## InS [P6₃/mmc, No. 194], two-dimensional structure, thickness of 4 layers
optB86b-vdW results
conduction band minimum below the vacuum level: 5.00 eV

## BInP₂ (112̄0) surface [R3m, No. 160], 7.3 Å thick film
r²SCAN results
conduction band minimum below the vacuum level: 4.37 eV

## WSSe [P3m1], sheet, 2 layers
r2SCAN+D3(BJ) results
conduction band minimum below the vacuum level: 3.43 eV

## Al₂AsGaP₂ (010) surface [Imm2, No. 44], 11.8 Å thick film
GGA-PBE results
conduction band minimum below the vacuum level: 4.24 eV

## Ge₂Si (100) surface [C2/m, No. 12], hydrogen-terminated film, 11.9 Å thick
HSE06@PBE results
conduction band minimum below the vacuum level: 3.12 eV

## Al₃InP₂Sb₂ (010) surface [Cm, No. 8], 6.3 Å thick film
HSEsol results
conduction band minimum below the vacuum level: 4.76 eV

## GaAl5N6 [P31m], (10-10) surface, 14.1 Å film
WC results
conduction band minimum below the vacuum level: 2.83 eV

## r-BN [R3m], sheet, 2 layers
LDA results
remark: doubtful
conduction band minimum below the vacuum level: 1.66 eV
lab value: BN (cubic, F-43m): electron affinity = -0.3 eV

## Bi₃SbSe₃Te₃, two-dimensional structure
revPBE results
remark: doubtful
conduction band minimum below the vacuum level: 4.67 eV

## LuNaS₂ (112̄0) surface [R3̄m, No. 166], 5.7 Å thick film
HSE results
conduction band minimum below the vacuum level: 2.34 eV

## NaCl-type BaSe (001) surface, 6.6 Å thick film
GGA-PBEsol results
conduction band minimum below the vacuum level: 2.22 eV
lab value: BaSe (cubic, Fm-3m): electron affinity = 0.95 eV (298 K)

## SiC3 [R3m], (11-20) surface, 5.6 Å film
r²SCAN results
conduction band minimum below the vacuum level: 4.67 eV

## NaAgCo2O4 [C2/m], (010) surface, 7.2 Å film
r²SCAN results
conduction band minimum below the vacuum level: 3.61 eV

## Lu2S3 [R-3c], (0001) surface, 12.0 Å film
GGA-PBEsol results
conduction band minimum below the vacuum level: 4.98 eV

## La₂O₂Te (101) surface [I4/mmm, No. 139], 7.9 Å thick film
HSE results
conduction band minimum below the vacuum level: 1.09 eV

## BGaP₂ (112̄0) surface [P3m1, No. 156], 8.8 Å thick film
PBE+D3(BJ) results
conduction band minimum below the vacuum level: 4.33 eV